Simulation summary

the reaction CH2C(O)O* → CHC(O)O* + H* on Ru(10-15) by optB88-vdW//rev-vdW-DF2 (remark: the same calculation in rev-vdW-DF2 missed its lab check) → transition-state energy relative to the adsorbed reactant 0.75 eV